Computed values

Formula & Symmetry & Case & Theory & Electron affinity [eV] \\
\hline
CuTe$_{2}$Cl & P2$_{1}$/c, no. 14 & two-dimensional crystal, 2 monolayers & DFT (LDA) & 4.70 \\